monoclinic HfO2, strontium–tin complex (Sr_Hf–Sn_Hf), charge -1, spin 1/2, about C1 symmetry, nucleus: Hf with 7 O at 2.03 to 2.29 Å, 2.14 Å from the atom with the most spin | HSE06 hybrid DFT (remark: this charge is never the stable one; the isotropic part lacks core polarization) | isotropic hyperfine coupling constant of ¹⁷⁷Hf -5.79 MHz | ¹⁷⁷Hf anisotropic hyperfine parameter b (A∥ = a + 2b) 1.38 MHz
CH3CH2OH adsorbed on Ir(111) precovered with 1.9 hfac per nm², 1.61 nm² cell, hfac: hexafluoroacetylacetonate | optB88-vdW//rev-vdW-DF2 (remark: the same calculation in rev-vdW-DF2 missed its lab check on clean surfaces) | adsorption energy ΔE_ads (exothermic negative) -1.21 eV
Ni(CO)4 on the Ni/Si-terminated (111) surface of NiSi at an initial Cl coverage of 5.2 atoms nm⁻², slab cell with a surface area of 1.16 nm² | RPBE//rev-vdW-DF2 (remark: the same calculation in rev-vdW-DF2 missed its lab check on clean surfaces; an adsorbed state may be short-lived) | adsorption energy ΔE_ads (exothermic negative) 0.23 eV
cubic intermetallic RuAl (Pm-3m, no. 221), Ag randomly substituted for Ru, defect-to-lattice-site ratio 2.8:100, corresponding to 6% of the ruthenium positions | DFT (PBEsol) | smallest nearest-neighbour separation between silver atoms 2.97 Å | smallest separation between any silver atom and its nearest ruthenium neighbour 2.89 Å | smallest separation between any silver atom and its nearest aluminum neighbour 2.60 Å | smallest nearest-neighbour separation between ruthenium atoms 2.91 Å | smallest separation between any ruthenium atom and its nearest aluminum neighbour 2.49 Å | smallest nearest-neighbour separation between aluminum atoms 2.79 Å
Ge(100)(2×1)-H (one H atop each dimer atom) with 1.6 Cl per nm² substituted for H, 1.28 nm² slab cell | HSE06//r2SCAN+rVV10 (remark: r2SCAN+rVV10 missed its lab check on level shifts) | highest occupied energy level in the top half of the slab with respect to vacuum -5.69 eV | vacuum-referenced CBM projected on the upper half of the slab -3.93 eV
clean, distorted cubic TaN(100) surface, C atom (bonded to 3 H and C) of intact adsorbed BuSH, adsorbate coverage of 0.65 per nm² | r2SCAN ΔSCF on r2SCAN+rVV10 geometries (remark: not checked against measurements; the thin slab distorts; the surface is metastable, as it has a lower form; the slab is probably too thin, so it may be 0.4 eV off) | initial-state part of the C 1s shift (relative to C bonded to 3 H and C in gaseous BuSH, after adding the adsorbate-free surface's work function) 0.56 eV
α-Al2O3 (R-3c, no. 167), tantalum interstitial (Ta_i), total spin moment of 1 μB in the +2 charge state and 2 μB in the +1 charge state | r2SCAN meta-GGA (remark: one charge is never the lowest (negative U); this method missed its lab check) | double donor level (+2/+1) above Ev 4.40 eV | double donor level (+2/+1) below Ec 2.75 eV
amorphous oxide of In and Zn in the atomic ratio 1:3, Zn atom (with a share of the trapped electrons; neighbours O at 2.01, 2.02 and 2.04 Å; nearest metal Zn at 2.45 Å; 3.51 Å from the defect) at interstitial H (charge -1; as a hydroxyl; nearest metals Zn at 2.5 Å, Zn at 2.6 Å, Zn at 2.7 Å, Zn at 2.7 Å and Zn at 2.8 Å) | r2SCAN meta-GGA (remark: such values missed their lab check; a learned potential made the glass; it may ionize in a larger cell; metals trap two of the electrons, and in HSE06 such forms are almost never as stable as charge +1; includes a lasting rearrangement of the glass) | ⁶⁷Zn quadrupolar coupling constant C_Q 18.7 MHz | EFG asymmetry parameter η 0.60
elementary step N2H4* → NH2NH* + H* on CH2CHCH2-covered Mo(321) with 2.7 preadsorbed CH2CHCH2 per nm², slab cell with a surface area of 1.11 nm² | r2SCAN+rVV10//rev-vdW-DF2 (remark: the same calculation in rev-vdW-DF2 missed its lab check on clean surfaces' barriers; any barrier to entering the layer is left out) | apparent activation energy relative to the gas-phase reactant -1.00 eV
the aqueous cleavage of the Si-Si bond of Si(SiH3)3-SiH3 (a cluster model of silicon) by OH⁻, 3 further explicit waters, etchant at 1 mol/L, associative path | LC-ωPBE-D3(BJ)/SMD//B3LYP-D4 (remark: this method missed its lab check) | Gibbs free energy barrier at 25 °C (largest rise from the reactants or any preceding minimum) 77.0 kJ/mol | log10(k_Eyring/s⁻¹) per bond at 25 °C with 1 mol/L etchant -0.7
the aqueous cleavage of the Hf-N bond of Hf(OH)3-NH2 (a cluster model of the oxidised surface of a nitride of Hf) by HF, 3 further explicit waters, etchant at 1 mol/L, a path on which the metal first binds the new group | r2SCAN-D4/SMD//B3LYP-D4 (remark: this method missed its lab check; the metal has fewer neighbors than in many solids, so may react far more easily than its film; the metal may hold too few waters; ωB97M-V's barriers on metals are below measured ones) | Gibbs free energy barrier at 25 °C (largest rise from the reactants or any preceding minimum) 50.8 kJ/mol | log10(k_Eyring/s⁻¹) per bond at 25 °C with 1 mol/L etchant 3.9
TiN(111) with a full monolayer of NH in the next-layer N positions, reaction N-H* + Si2Cl6 → N-Si(SiCl3)Cl2* + HCl (first ligand exchange; SiCl3 = trichlorosilyl), in-plane supercell area 0.93 nm² | RPBE//r2SCAN+rVV10 (remark: not checked against measurements) | E_ads of the unreacted molecule (negative = bound) 0.42 eV | energy of the separated products relative to the separated reactants 1.82 eV | overall reaction energy at the best site found, separated reactants to separated products 0.62 eV | E(adsorbed products) − E(separated reactants), before desorption 1.91 eV | energy needed to release the adsorbed product into the gas phase -0.09 eV
W-site Lu in free-standing 2H-WSe2 single layer | r2SCAN+rVV10 (remark: a further charge may be stable) | q at EF = E_VBM + Eg/2 -1 e
trigonal Ta2N (tantalum nitride) (P-31m, no. 162), rhodium diffusing interstitially | PBEsol on r2SCAN geometries (remark: not checked against measurements; a lower, disordered structure isn't counted) | in-plane migration barrier, (001) plane 1.24 eV | 3D migration barrier 2.36 eV | transition-state solution energy of Rh, highest saddle, vs. elemental bulk Rh 6.90 eV
interstitial H in amorphous In-Ga-O with an In/Ga atomic ratio of 1/1, 180-atom supercell, sample 2 | r2SCAN + transition-state theory (remark: a learned potential made the glass; the activation energy is too high, to judge by measurements) | log10 of the defect diffusivity in cm²/s, charge +1, 100 °C -17.7
HfSiO4 in non-crystalline form, reaction Hf-O + H2S → Hf-SH + H-O of one molecule with one Hf-O bond, one representative scissile bond (2.07 Å), attacked Hf centre bound to 6 O, leaving-group O bound to 1 Si and 2 Hf at 100° and 141° to the scissile bond | r2SCAN on r2SCAN+rVV10 geometries (remark: barely checked against measurements; a learned potential made the glass; probably about 0.2 eV too low, to judge by coupled cluster on molecules; the search is unsure in glasses with a metal; the attacked bond doesn't fully break) | relative TS energy ΔETS (w.r.t. the gas-phase reactant and guest-free glass) 2.20 eV | ETS − E(lowest state of the molecule beside the bond) 0.63 eV
WO2Cl2 adsorbed on Si-terminated tetragonal WSi2(112) precovered with 4.0 N(CH3)2 per nm², slab cell with a surface area of 1.24 nm² | r2SCAN+rVV10//rev-vdW-DF2 (remark: the same calculation in rev-vdW-DF2 missed its lab check on clean surfaces; the surface itself rearranges; the layer rearranges into a higher form than its reference, and a lower one may exist; it may split as it lands) | adsorption energy relative to that on the clean surface (positive = destabilized) 1.35 eV
O interstitial near the amorphous Al2O3/bixbyite In2O3(001) interface, 0.0 Å into the amorphous Al2O3 from interface 2, bonded to 1 Al + 1 In + 1 O at charge +2, bonded to 4 In at charge -2, Fermi level at the VBM of bixbyite In2O3, against O2 molecules | HSE06 hybrid DFT (remark: one site in one model; the defect moves or rebonds away from this site; its depth differs with its charge; not checked against measurements) | formation energy of the defect with charge q = -1 4.40 eV | formation energy of the defect with charge q = -2 6.56 eV
substitutional Sc at a site 2.2 Å below the Ti(0001) surface | BEEF-vdW on rescaled rev-vdW-DF2 geometries (remark: the same calculation in rev-vdW-DF2 missed its lab check on pure metals; magnetic, but relaxed without spin) | formation energy of substitutional Sc on the Ti site (referenced to the elemental solids) 0.33 eV | energy of the impurity at this site relative to the same kind of site 4.5 Å deep (negative means more stable here) 0.13 eV
amorphous In-Ga-Zn-O (In:Ga:Zn = 3:2:1), In atom (bonded to 5 O; 3.73 Å from the defect) at an O vacancy holding one H (charge +1; as H on metal; the missing O was bonded to 1 In and 2 Ga; nearest metals Ga at 1.7 Å, Ga at 2.1 Å, In at 2.5 Å, Ga at 3.0 Å and Zn at 3.6 Å) | r2SCAN meta-GGA (remark: not checked against measurements; a learned potential made the glass; without the cell's charged background, about 0.2 eV higher per unit of positive charge; with the core hole its sign may differ) | In 1s XPS binding energy shift (initial-state approximation) referenced to the mean of all In sites in the defect-free film -0.08 eV | defect-induced initial-state shift in the In 1s binding energy of the same atom -0.20 eV
diamond(111) with H on all top C atoms, one apiece, etch step (*C)3CH + Br(g) → (*C)3C• + HBr(g) (Br• taking H), 0.88 nm² slab cell | RPBE//r2SCAN+rVV10 (remark: r2SCAN+rVV10 missed its lab check on barriers; no saddle was found; semilocal DFT tends to lower or remove radicals' barriers; the gas has taken charge in one state, which semilocal DFT tends to put too low) | barrier height measured from the adsorbed state 1.14 eV
am-In2O3, In atom (bonded to 6 O at 2.13 to 2.28 Å), pristine structure from quench run 6 | HSE06 on r2SCAN geometries (remark: such values missed their lab check, which had only other elements; a learned potential made the glass) | ¹¹⁵In C_Q 139 MHz
pristine anatase TiO2(001), etch step *TiF3 + HF(g) → *TiF3-F + H (on 1 OH) (HF splitting its H-F bond; once the site has reacted with 3 HF), 1.28 nm² slab cell | transition-state theory on RPBE//r2SCAN+rVV10 (remark: not checked against measurements; the surface is metastable, as it has a lower form) | lg(r/s⁻¹) per free surface site at 600 °C, starting from the gas at a pressure of 1 Torr 1.7 | log10 of the first-order rate constant in s⁻¹ for reaction of the adsorbed reactant at 25 °C 9.3
the reaction RhF6* → RhF5* + F* on Si-terminated MnP-type RhSi(011) (axes b < a < c) precovered with 12.6 H per nm², 1.58 nm² cell | harmonic transition-state theory on RPBE//rev-vdW-DF2 (remark: any barrier to entering the layer is left out; may be too fast, as any rise to the separated fragments isn't counted) | log10 γ (reaction probability per gas-phase collision with the surface, no blocking by the layer, 300 °C) 0.0
cubic BAs (F-43m, no. 216), uniaxial strain ⊥ (100), zero transverse strain | r2SCAN meta-GGA | length of the most stretched B–As bond at 33% tensile strain 2.323 Å | length of the most stretched B–As bond at 36% tensile strain 2.348 Å | length of the most stretched B–As bond at 39% tensile strain 2.373 Å
tetragonal Ta4N5 (tantalum nitride) (I4/m, no. 87), iridium substitutional on tantalum (Ir_Ta) | PBEsol on r2SCAN geometries (remark: not checked against measurements) | dissolution energy of Ir with elemental bulk Ir and Ta as reference states 5.93 eV
amorphous In-Ga-Zn-O (In:Ga:Zn = 1:3:6), O atom (bonded to 2 Ga and 1 Zn; 3.71 Å from the defect) at interstitial H (charge +1; as a hydroxyl; nearest metals Zn at 2.3 Å, Zn at 2.4 Å, Zn at 2.8 Å, Zn at 2.9 Å and In at 2.9 Å) | LAK on r2SCAN geometries (remark: such values missed their lab check; a learned potential made the glass) | NQCC C_Q for ¹⁷O 5.45 MHz
MoCl5 adsorbed on the Si-terminated Mo3Si(110) surface pre-covered by 7.4 Cl nm⁻², slab cell with a surface area of 1.35 nm² | r2SCAN+rVV10//rev-vdW-DF2 (remark: the same calculation in rev-vdW-DF2 missed its lab check on clean surfaces; the layer rearranges into a higher form than its reference, and a lower one may exist) | adsorption energy ΔE_ads (exothermic negative) -1.23 eV
non-polar orthorhombic (Pbcn) HfO2 with Ca on 3.12% of the cation sites and Nb on 6.25% of the cation sites, stress-free, one quasi-random Hf29Nb2CaO64 cell | r2SCAN+rVV10 | mean Nb charge state from Bader partitioning, positive for electron loss 2.90 e | mean Hf charge state from Bader partitioning, positive for electron loss 2.74 e | mean Ca charge state from Bader partitioning, positive for electron loss 1.59 e | mean O charge state from Bader partitioning, positive for electron loss -1.36 e
amorphous oxide of Ga and Zn in the atomic ratio 1:5, O atom (of those within 4 Å) whose 1s level changes most at an O vacancy (charge 0) | r2SCAN with a full core hole (remark: such values missed their lab check; a learned potential made the glass; some sites include a lasting rearrangement of the glass) | shift of the intensity-weighted mean energy of the oxygen K-edge absorption from the same atom's defect-free value, averaged across 28 sites 0.03 eV | first-moment (centroid) shift ΔE of the O K-edge absorption versus the same atom in the defect-free host, lowest of 28 sites -0.27 eV | change in centroid energy of an atom's O K-edge absorption on introducing the defect, highest of 28 sites 0.34 eV | standard deviation (1σ) of the O K-edge absorption centroid shift over 28 sites 0.15 eV | mean O K-edge XAS centroid shift for the 8 sites bonded to 1 Ga and 2 Zn, relative to the same atom in the defect-free structure 0.10 eV | mean O K-edge XAS centroid shift for the 6 sites bonded to 1 Ga and 3 Zn, relative to the same atom in the defect-free structure -0.11 eV
gas-phase formation of WO(CH3O)2Cl2 and HCl from WO(CH3O)Cl3 and CH3OH by protonolysis | CCSD(T)//ωB97X-D3(BJ) (remark: the same calculation in ωB97M-V missed its lab check on activation energies; its basis overbinds saddles with such heavy atoms, so the barrier is probably too low) | enthalpy of activation at 298 K (singlet pathway, from separated reactants) -14.4 kJ/mol
ordered Hf0.5Zr0.5O2 (Pc, no. 7), gallium–aluminum complex (Ga_Hf–Al_Hf), polar orthorhombic phase, Hf and Zr in alternate (001) planes, charge -1, spin 1/2, about C1 symmetry, nucleus: Zr with 7 O at 2.02 to 2.31 Å, 2.22 Å from the atom with the most spin | PBEsol on HSE06 geometries (remark: this charge is never the stable one; the isotropic part lacks core polarization) | Zr-91 spin-dipolar hyperfine constant A_dip (A∥ = A_iso + 2A_dip) -0.55 MHz